Simulation summary

When ScRuCoP2 (I-4m2) is calculated with DFT-PBEsol, the C33 is 350.6 GPa, the C44 is 82.54 GPa, the unscreened plasma energy averaged over polarisation directions is 4.287 eV, the in-plane Drude plasma frequency is 3.698 eV, the ħω_p,c is 5.271 eV and the direction-averaged resistivity scaling figure of merit (ρ0λ) is 13.00 10⁻¹⁶ Ω m².
When CaRuCoAs2 (I-4m2) is calculated with DFT-HSE06 (remark: doubtful: it relaxed to a cell whose proportions differ from the given one's by over 8%), the C33 is 126.2 GPa, the C44 is 64.57 GPa, the ν (Hill average) is 0.240, the speed of sound (longitudinal, polycrystalline) is 5.344 km/s, the transverse acoustic velocity vT in polycrystalline form is 3.126 km/s and the Debye temperature derived from elastic moduli is 403.4 K.
We ran DFT-PBEsol on Y2Pt3PdZn2 (P3m1) and found that its C33 is 196.0 GPa, its C44 is 46.40 GPa, its ν (Hill average) is 0.342, its speed of sound (longitudinal, polycrystalline) is 4.146 km/s, its transverse acoustic velocity vT in polycrystalline form is 2.030 km/s and its Debye temperature derived from elastic moduli is 258.5 K.
We ran DFT-PBEsol on AlSc3O6 (R3) and found that its C33 is 268.5 GPa, its C44 is 95.95 GPa, its ν (Hill average) is 0.294, its speed of sound (longitudinal, polycrystalline) is 8.889 km/s, its transverse acoustic velocity vT in polycrystalline form is 4.799 km/s and its Debye temperature derived from elastic moduli is 723.9 K.
We ran DFT-PBEsol on Ta2PtAg3 (R-3m) and found that its C33 is 244.6 GPa, its C44 is 71.45 GPa, its ν (Hill average) is 0.353, its speed of sound (longitudinal, polycrystalline) is 4.256 km/s, its transverse acoustic velocity vT in polycrystalline form is 2.028 km/s and its Debye temperature derived from elastic moduli is 265.1 K.
When platinum monosulfide (PtS) (P4_2/mmc) is calculated with DFT-PBEsol, the C33 is 327.2 GPa, the C44 is 28.33 GPa, the ν (Hill average) is 0.395, the speed of sound (longitudinal, polycrystalline) is 4.344 km/s, the transverse acoustic velocity vT in polycrystalline form is 1.810 km/s and the Debye temperature derived from elastic moduli is 231.4 K.
When ordered SrGa0.5Al0.5 (R3m) is calculated with HSE06+D3(BJ), the C33 is 44.28 GPa, the C44 is 8.17 GPa, the ν (Hill average) is 0.241, the speed of sound (longitudinal, polycrystalline) is 3.950 km/s, the transverse acoustic velocity vT in polycrystalline form is 2.306 km/s and the Debye temperature derived from elastic moduli is 235.9 K.
When HfMoTiN3 (P-3m1) is calculated with DFT-PBEsol, the C33 is 441.5 GPa, the C44 is 213.9 GPa, the ν (Hill average) is 0.301, the speed of sound (longitudinal, polycrystalline) is 7.058 km/s, the transverse acoustic velocity vT in polycrystalline form is 3.764 km/s and the Debye temperature derived from elastic moduli is 577.5 K.
When BaMg4Ga2Al (P4/mmm) is calculated with DFT-PBEsol, the C33 is 75.20 GPa, the C44 is 31.69 GPa, the ν (Hill average) is 0.229, the speed of sound (longitudinal, polycrystalline) is 4.793 km/s, the transverse acoustic velocity vT in polycrystalline form is 2.843 km/s and the Debye temperature derived from elastic moduli is 322.6 K.
We ran DFT-HSE06 on Ti5In (P-62m) and found that its C33 is 243.8 GPa, its C44 is 63.35 GPa, its ν (Hill average) is 0.272, its speed of sound (longitudinal, polycrystalline) is 6.218 km/s, its transverse acoustic velocity vT in polycrystalline form is 3.480 km/s and its Debye temperature derived from elastic moduli is 442.4 K.
We ran DFT-PBEsol on TiNb2N3 (P63/mmc) and found that its C33 is 666.2 GPa, its C44 is 150.7 GPa, its ν (Hill average) is 0.259, its speed of sound (longitudinal, polycrystalline) is 8.687 km/s, its transverse acoustic velocity vT in polycrystalline form is 4.956 km/s and its Debye temperature derived from elastic moduli is 759.2 K.
We ran DFT-HSE06 on PdPtNi2GeSi (P4mm) and found that its C33 is 360.6 GPa, its C44 is 78.34 GPa, its ν (Hill average) is 0.336, its speed of sound (longitudinal, polycrystalline) is 5.251 km/s, its transverse acoustic velocity vT in polycrystalline form is 2.612 km/s and its Debye temperature derived from elastic moduli is 371.8 K.
We ran DFT-PBEsol on Ca2LaS3 (P-3m1) and found that its C33 is 110.5 GPa, its C44 is 56.51 GPa, its ν (Hill average) is 0.246, its speed of sound (longitudinal, polycrystalline) is 5.744 km/s, its transverse acoustic velocity vT in polycrystalline form is 3.334 km/s and its Debye temperature derived from elastic moduli is 387.2 K.
When PdCu2Ag (P4/mmm) is calculated with DFT-r2SCAN, the C33 is 155.4 GPa, the C44 is 79.25 GPa, the ν (Hill average) is 0.372, the speed of sound (longitudinal, polycrystalline) is 4.460 km/s, the transverse acoustic velocity vT in polycrystalline form is 2.013 km/s and the Debye temperature derived from elastic moduli is 281.6 K.
We ran DFT-PBEsol on ScHfCuZn (P4mm) and found that its C33 is 130.1 GPa, its C44 is 58.88 GPa, its unscreened plasma energy averaged over polarisation directions is 3.296 eV, its in-plane Drude plasma frequency is 2.985 eV, its ħω_p,c is 3.844 eV and its direction-averaged resistivity scaling figure of merit (ρ0λ) is 12.74 10⁻¹⁶ Ω m².
When VIrNi (P6_3/mmc) is calculated with DFT-HSE06, the C33 is 602.5 GPa, the C44 is 92.99 GPa, the ν (Hill average) is 0.321, the speed of sound (longitudinal, polycrystalline) is 5.804 km/s, the transverse acoustic velocity vT in polycrystalline form is 2.980 km/s and the Debye temperature derived from elastic moduli is 430.0 K.
We ran DFT-PBEsol on W3Ru5 (P-6m2) and found that its C33 is 612.9 GPa, its C44 is 136.5 GPa, its ν (Hill average) is 0.311, its speed of sound (longitudinal, polycrystalline) is 5.804 km/s, its transverse acoustic velocity vT in polycrystalline form is 3.042 km/s and its Debye temperature derived from elastic moduli is 417.9 K.
When Cs2NaAuO (P4/mmm) is calculated with DFT-PBEsol, the C33 is 50.82 GPa, the C44 is 9.44 GPa, the ν (Hill average) is 0.265, the speed of sound (longitudinal, polycrystalline) is 2.522 km/s, the transverse acoustic velocity vT in polycrystalline form is 1.427 km/s and the Debye temperature derived from elastic moduli is 150.9 K.
We ran DFT-PBEsol on Hf4ZnAlO2 (P-6m2) (remark: doubtful: it relaxed to a cell whose proportions differ from the given one's by over 8%) and found that its C33 is 212.2 GPa, its C44 is 61.22 GPa, its ν (Hill average) is 0.332, its speed of sound (longitudinal, polycrystalline) is 4.449 km/s, its transverse acoustic velocity vT in polycrystalline form is 2.229 km/s and its Debye temperature derived from elastic moduli is 300.4 K.
We ran DFT-PBEsol on Pb2ZnSe2Te (P-3m1) and found that its C33 is 84.01 GPa, its C44 is 24.76 GPa, its ν (Hill average) is 0.420, its speed of sound (longitudinal, polycrystalline) is 2.918 km/s, its transverse acoustic velocity vT in polycrystalline form is 1.082 km/s and its Debye temperature derived from elastic moduli is 123.0 K.
We ran DFT-PBEsol on ReNi8 (I4/mmm) and found that its C33 is 345.8 GPa, its C44 is 152.9 GPa, its ν (Hill average) is 0.310, its speed of sound (longitudinal, polycrystalline) is 5.957 km/s, its transverse acoustic velocity vT in polycrystalline form is 3.124 km/s and its Debye temperature derived from elastic moduli is 471.0 K.
We ran DFT-PBEsol on BaNiSn2Ge (I4mm) and found that its C33 is 121.2 GPa, its C44 is 43.43 GPa, its unscreened plasma energy averaged over polarisation directions is 4.040 eV, its in-plane Drude plasma frequency is 4.257 eV, its ħω_p,c is 3.568 eV and its direction-averaged resistivity scaling figure of merit (ρ0λ) is 19.57 10⁻¹⁶ Ω m².
We ran DFT-PBEsol on Mg2InAl3O8 (R-3m) and found that its C33 is 358.0 GPa, its C44 is 73.74 GPa, its ν (Hill average) is 0.285, its speed of sound (longitudinal, polycrystalline) is 8.202 km/s, its transverse acoustic velocity vT in polycrystalline form is 4.498 km/s and its Debye temperature derived from elastic moduli is 685.4 K.
When Ta3Mo2Rh (P4/mmm) is calculated with DFT-PBEsol, the C33 is 410.9 GPa, the C44 is 58.12 GPa, the unscreened plasma energy averaged over polarisation directions is 4.382 eV, the in-plane Drude plasma frequency is 4.692 eV, the ħω_p,c is 3.684 eV and the direction-averaged resistivity scaling figure of merit (ρ0λ) is 12.46 10⁻¹⁶ Ω m².
We ran DFT-PBEsol on CaRhSi (P4/nmm) and found that its C33 is 78.85 GPa, its C44 is 45.69 GPa, its ν (Hill average) is 0.225, its speed of sound (longitudinal, polycrystalline) is 5.436 km/s, its transverse acoustic velocity vT in polycrystalline form is 3.237 km/s and its Debye temperature derived from elastic moduli is 398.9 K.
We ran DFT-HSE06 on LaAg2GeSi (I4mm) and found that its C33 is 150.6 GPa, its C44 is 71.04 GPa, its ν (Hill average) is 0.235, its speed of sound (longitudinal, polycrystalline) is 4.733 km/s, its transverse acoustic velocity vT in polycrystalline form is 2.784 km/s and its Debye temperature derived from elastic moduli is 336.5 K.
We ran DFT-PBEsol on Hf2ZrLiN (P4/mmm) and found that its C33 is 264.5 GPa, its C44 is 62.39 GPa, its unscreened plasma energy averaged over polarisation directions is 4.636 eV, its in-plane Drude plasma frequency is 4.600 eV, its ħω_p,c is 4.707 eV and its direction-averaged resistivity scaling figure of merit (ρ0λ) is 11.82 10⁻¹⁶ Ω m².
When ZrIrNiSi2 (I-4m2) is calculated with DFT-PBEsol, the C33 is 355.7 GPa, the C44 is 93.26 GPa, the ν (Hill average) is 0.298, the speed of sound (longitudinal, polycrystalline) is 6.008 km/s, the transverse acoustic velocity vT in polycrystalline form is 3.222 km/s and the Debye temperature derived from elastic moduli is 441.0 K.
When LaCu2Zn2 (I4/mmm) is calculated with DFT-PBEsol, the C33 is 106.3 GPa, the C44 is 45.67 GPa, the ν (Hill average) is 0.401, the speed of sound (longitudinal, polycrystalline) is 4.079 km/s, the transverse acoustic velocity vT in polycrystalline form is 1.662 km/s and the Debye temperature derived from elastic moduli is 216.4 K.
We ran DFT-PBEsol on Ta2MoC2Si (I4mm) and found that its C33 is 366.9 GPa, its C44 is 83.18 GPa, its unscreened plasma energy averaged over polarisation directions is 4.129 eV, its in-plane Drude plasma frequency is 4.964 eV, its ħω_p,c is 1.364 eV and its direction-averaged resistivity scaling figure of merit (ρ0λ) is 13.23 10⁻¹⁶ Ω m².
When CaZr2Pt2 (I4/mmm) is calculated with DFT-PBEsol, the C33 is 148.8 GPa, the C44 is 29.91 GPa, the ν (Hill average) is 0.357, the speed of sound (longitudinal, polycrystalline) is 4.282 km/s, the transverse acoustic velocity vT in polycrystalline form is 2.019 km/s and the Debye temperature derived from elastic moduli is 239.4 K.
We ran DFT-PBEsol on SrMgScPt2 (I-4m2) and found that its C33 is 144.1 GPa, its C44 is 27.12 GPa, its ν (Hill average) is 0.341, its speed of sound (longitudinal, polycrystalline) is 3.836 km/s, its transverse acoustic velocity vT in polycrystalline form is 1.884 km/s and its Debye temperature derived from elastic moduli is 225.3 K.